Within HSE06 on r²SCAN geometries, an O atom (bonded to 4 In; to 3 In without the defect; 3.93 Å from the defect) at an O vacancy (charge +2; the missing O was bonded to 2 In and 2 Zn; nearest metals Zn at 2.1 Å, In at 2.2 Å, In at 2.3 Å, Zn at 2.5 Å and Ga at 2.7 Å) in melt-quenched amorphous InGaZnO4 (quench rate 3 K/ps) (remark: such values missed their lab check; a learned potential made the glass; includes a lasting rearrangement of the glass) is found to have a ¹⁷O quadrupolar coupling constant C_Q of 2.97 MHz.
Within HSE06 on r²SCAN geometries, an O atom (neighbours Ga at 1.79 Å (which has 4 O), Zn at 1.92 Å (4 O), Zn at 2.05 Å (5 O); 2.67 Å from the defect) at interstitial H (charge -1; as H on metal; nearest metals Ga at 1.6 Å, Zn at 1.7 Å, Zn at 2.7 Å, Ga at 2.7 Å and Ga at 3.2 Å) in amorphous ternary oxide containing gallium and zinc in a mole ratio of 1 to 1 (remark: such values missed their lab check; a learned potential made the glass; usually not the lowest form at this charge; includes a lasting rearrangement of the glass; the sign means little, as η is near 1) is found to have a ¹⁷O quadrupolar coupling constant C_Q of -4.07 MHz and a quadrupole asymmetry parameter η of 0.89.
An O atom (bonded to 1 In and 3 Zn; 3.47 Å from the defect) at interstitial H (charge +1; as a hydroxyl; nearest metals Zn at 2.2 Å, Zn at 2.4 Å, Zn at 2.5 Å, Zn at 2.6 Å and Zn at 3.0 Å) in amorphous ternary oxide containing indium and zinc in a mole ratio of 1 to 5 was studied in HSE06 on r²SCAN geometries (remark: such values missed their lab check; a learned potential made the glass; includes a lasting rearrangement of the glass), where its ¹⁷O quadrupolar coupling constant C_Q equals 3.59 MHz.
An O atom (bonded to 2 In and 1 Zn; to 2 In and 2 Zn without the defect; 3.99 Å from the defect) at an O vacancy (charge +2; the missing O was bonded to 3 In and 1 Zn; nearest metals In at 2.3 Å, In at 2.3 Å, In at 2.6 Å, Zn at 2.7 Å and In at 3.3 Å) in amorphous ternary oxide containing indium and zinc in a mole ratio of 2 to 1 was studied in LAK on r²SCAN geometries (remark: such values missed their lab check; a learned potential made the glass; includes a lasting rearrangement of the glass), where its ¹⁷O quadrupolar coupling constant C_Q equals 4.84 MHz.
An O atom (bonded to 2 In and 1 Ga; 1.75 Å from the defect) at interstitial H (charge -1; as a hydroxyl; nearest metals In at 2.5 Å, In at 2.7 Å, In at 2.7 Å, In at 2.7 Å and In at 2.8 Å) in amorphous ternary oxide containing indium and gallium in a mole ratio of 2 to 1 was studied in r²SCAN (remark: such values missed their lab check; a learned potential made the glass; metals trap two of the electrons, and in HSE06 such forms are almost never as stable as charge +1; includes a lasting rearrangement of the glass), where its ¹⁷O quadrupolar coupling constant C_Q equals 4.33 MHz and its quadrupole asymmetry parameter η equals 0.18.
An O atom (bonded to 1 In and 2 Ga; 3.59 Å from the defect) at interstitial H (charge -1; as a hydroxyl; nearest metals Zn at 2.4 Å, Ga at 2.4 Å, Ga at 2.5 Å, Ga at 2.7 Å and In at 2.9 Å) in amorphous InGaZnO_x (In/Ga/Zn molar ratio 3/2/1) was studied in LAK on r²SCAN geometries (remark: such values missed their lab check; a learned potential made the glass; metals trap two of the electrons, and in HSE06 such forms are almost never as stable as charge +1; includes a lasting rearrangement of the glass), where its ¹⁷O quadrupolar coupling constant C_Q equals 5.19 MHz.
An O atom (bonded to 1 In, 1 Ga and 1 Zn at 1.84 to 2.07 Å) in amorphous InGaZnO_x (In/Ga/Zn molar ratio 1/2/1) (defect-free quenched configuration #7) was studied in r²SCAN with semicore states (remark: such values missed their lab check; a learned potential made the glass), where its ¹⁷O quadrupolar coupling constant C_Q equals -3.81 MHz.
An O atom (bonded to 1 In and 2 Ga; 3.31 Å from the defect) at an O vacancy with one H 2.8 Å away (charge -1; as H on metal; the missing O was bonded to 3 Ga; the metals nearest to the vacant site are Ga at 1.5 Å, Ga at 1.7 Å, Ga at 2.2 Å, Ga at 3.2 Å and Ga at 3.3 Å) in amorphous ternary oxide containing indium and gallium in a mole ratio of 1 to 5 was studied in LAK on r²SCAN geometries (remark: such values missed their lab check; a learned potential made the glass; metals trap two of the electrons, and in HSE06 such forms are almost never as stable as charge +1), where its ¹⁷O quadrupolar coupling constant C_Q equals 6.24 MHz.
An O atom (bonded to 4 Zn; 3.01 Å from the defect) at an O vacancy holding one H (charge +1; as H on metal; the missing O was bonded to 1 In and 3 Zn; nearest metals Zn at 1.8 Å, In at 2.1 Å, Zn at 2.5 Å, Zn at 2.6 Å and Zn at 2.9 Å) in amorphous ternary oxide containing indium and zinc in a mole ratio of 1 to 3 was studied in HSE06 on r²SCAN geometries (remark: such values missed their lab check; a learned potential made the glass), where its ¹⁷O quadrupolar coupling constant C_Q equals -1.81 MHz.
An O atom (bonded to 3 Ga; 3.38 Å from the defect) at interstitial H (charge -1; as H on metal; nearest metals Ga at 1.6 Å, Ga at 1.8 Å, Ga at 2.9 Å, Ga at 3.1 Å and In at 3.2 Å) in amorphous ternary oxide containing indium and gallium in a mole ratio of 1 to 2 was studied in LAK on r²SCAN geometries (remark: such values missed their lab check; a learned potential made the glass; usually not the lowest form at this charge; includes a lasting rearrangement of the glass), where its ¹⁷O quadrupolar coupling constant C_Q equals 5.82 MHz.
An O atom (bonded to 1 In and 2 Ga; 2.77 Å from the defect) at interstitial H (charge +1; as a hydroxyl; nearest metals Ga at 2.4 Å, In at 2.5 Å, Ga at 2.5 Å, Ga at 2.8 Å and Ga at 3.0 Å) in amorphous InGaZnO_x (In/Ga/Zn molar ratio 2/3/1) was studied in LAK on r²SCAN geometries (remark: such values missed their lab check; a learned potential made the glass; includes a lasting rearrangement of the glass), where its ¹⁷O quadrupolar coupling constant C_Q equals 5.03 MHz.
Within LAK on r²SCAN geometries, an O atom (bonded to 1 Ga and 2 Zn at 1.83 to 2.00 Å) in amorphous InGaZnO_x (In/Ga/Zn molar ratio 2/1/2) (defect-free quenched configuration #5) (remark: such values missed their lab check; a learned potential made the glass) is found to have a ¹⁷O quadrupolar coupling constant C_Q of 2.02 MHz.
An O atom (bonded to 3 Ga at 1.84 to 1.92 Å) in amorphous ternary oxide containing gallium and zinc in a mole ratio of 5 to 1 (defect-free quenched configuration #4) was studied in LAK on r²SCAN geometries (remark: such values missed their lab check; a learned potential made the glass), where its ¹⁷O quadrupolar coupling constant C_Q equals 5.93 MHz.
An O atom (bonded to 3 In; 3.46 Å from the defect) at an O vacancy (charge +2; the missing O was bonded to 3 In; nearest metals In at 2.3 Å, In at 2.5 Å, In at 3.0 Å, In at 3.6 Å and In at 3.7 Å) in amorphous ternary oxide containing indium and zinc in a mole ratio of 5 to 1 was studied in LAK on r²SCAN geometries (remark: such values missed their lab check; a learned potential made the glass; includes a lasting rearrangement of the glass), where its ¹⁷O quadrupolar coupling constant C_Q equals -3.60 MHz.
An O atom (bonded to 3 Ga at 1.85 to 1.89 Å) (the lower in coupling of 2 such) in a-Ga2O3 (defect-free quenched configuration #8) was studied in LAK on r²SCAN geometries (remark: such values missed their lab check; a learned potential made the glass), where its ¹⁷O quadrupolar coupling constant C_Q equals 5.92 MHz.
Within LAK on r²SCAN geometries, an O atom (bonded to 1 In and 3 Zn; 3.39 Å from the defect) at an O vacancy holding one H (charge -1; as H on metal; the missing O was bonded to 1 Ga and 3 Zn; nearest metals Zn at 1.5 Å, Ga at 1.7 Å, Zn at 2.0 Å, Zn at 2.3 Å and Ga at 3.4 Å) in amorphous InGaZnO_x (In/Ga/Zn molar ratio 1/3/6) (remark: such values missed their lab check; a learned potential made the glass; metals trap two of the electrons, and in HSE06 such forms are almost never as stable as charge +1) is found to have a ¹⁷O quadrupolar coupling constant C_Q of 1.39 MHz.
An O atom (bonded to 2 In and 1 Ga at 1.85 to 2.16 Å) in amorphous ternary oxide containing indium and gallium in a mole ratio of 3 to 1 (defect-free quenched configuration #6) was studied in LAK on r²SCAN geometries (remark: such values missed their lab check; a learned potential made the glass), where its ¹⁷O quadrupolar coupling constant C_Q equals 4.66 MHz.
An O atom (bonded to 1 In and 3 Zn; 3.08 Å from the defect) at an O vacancy with one H 3.7 Å away (charge -1; as H on metal; the missing O was bonded to 2 In and 2 Zn; the metals nearest to the vacant site are Zn at 1.8 Å, In at 2.0 Å, Zn at 2.3 Å, In at 2.7 Å and In at 3.4 Å) in amorphous InGaZnO_x (In/Ga/Zn molar ratio 5/1/6) was studied in HSE06 on r²SCAN geometries (remark: such values missed their lab check; a learned potential made the glass; it may ionize in a larger cell; metals trap two of the electrons, and in HSE06 such forms are almost never as stable as charge +1), where its ¹⁷O quadrupolar coupling constant C_Q equals -1.62 MHz.
An O atom (bonded to 2 Ga and 1 Zn at 1.83 to 1.96 Å) in amorphous ternary oxide containing gallium and zinc in a mole ratio of 2 to 1 (defect-free quenched configuration #7) was studied in LAK on r²SCAN geometries (remark: such values missed their lab check; a learned potential made the glass), where its ¹⁷O quadrupolar coupling constant C_Q equals 5.52 MHz.
Within r²SCAN, an O atom (bonded to 2 In and 2 Zn; 3.08 Å from the defect) at interstitial H (charge +1; as a hydroxyl; nearest metals Zn at 2.3 Å, Zn at 2.5 Å, Zn at 2.5 Å, In at 2.6 Å and Zn at 2.7 Å) in amorphous In-Zn oxide (In:Zn = 1:2) (remark: such values missed their lab check; a learned potential made the glass; the sign means little, as η is near 1) is found to have a ¹⁷O quadrupolar coupling constant C_Q of 1.80 MHz and a quadrupole asymmetry parameter η of 0.99.
An O atom (neighbours Ga at 1.87 Å (which has 4 O), Ga at 1.95 Å (4 O), Zn at 2.07 Å (4 O), Zn at 2.16 Å (4 O); 2.89 Å from the defect) at an O vacancy (charge +2; the missing O was bonded to 3 Zn; nearest metals Zn at 2.1 Å, Zn at 2.7 Å, Zn at 2.7 Å, Ga at 3.2 Å and Zn at 3.3 Å) in amorphous Ga-Zn oxide (Ga:Zn = 1:2) was studied in LAK on r²SCAN geometries (remark: such values missed their lab check; a learned potential made the glass; includes a lasting rearrangement of the glass), where its ¹⁷O quadrupolar coupling constant C_Q equals 2.66 MHz and its quadrupole asymmetry parameter η equals 0.87.
An O atom (bonded to 1 In and 3 Ga at 1.93 to 2.19 Å) in amorphous In-Ga-Zn oxide (In:Ga:Zn = 1:4:1) (defect-free, quenched sample 5) was studied in r²SCAN with semicore states (remark: such values missed their lab check; a learned potential made the glass), where its ¹⁷O quadrupolar coupling constant C_Q equals 1.53 MHz.
Within HSE06 on r²SCAN geometries, an O atom (bonded to 3 In and 1 Zn; 2.74 Å from the defect) at an O vacancy holding two H (charge 0; as two H on metals; the missing O was bonded to 3 In and 1 Ga; nearest metals Ga at 1.8 Å, In at 2.3 Å, In at 2.4 Å, In at 2.5 Å and In at 3.6 Å) in amorphous InGaZnO_x (In/Ga/Zn molar ratio 10/1/1) (remark: such values missed their lab check; a learned potential made the glass; includes a lasting rearrangement of the glass; the sign means little, as η is near 1) is found to have a ¹⁷O quadrupolar coupling constant C_Q of 1.43 MHz.
Within HSE06 on r²SCAN geometries, an O atom (bonded to 1 Ga and 2 Zn; to 1 In, 1 Ga and 2 Zn without the defect; 2.80 Å from the defect) at an O vacancy (charge 0; the missing O was bonded to 1 In and 2 Zn; nearest metals Zn at 1.9 Å, Zn at 2.0 Å, Ga at 2.7 Å, In at 2.7 Å and Zn at 3.5 Å) in amorphous InGaZnO_x (In/Ga/Zn molar ratio 1/1/2) (remark: such values missed their lab check; a learned potential made the glass) is found to have a ¹⁷O quadrupolar coupling constant C_Q of 3.93 MHz.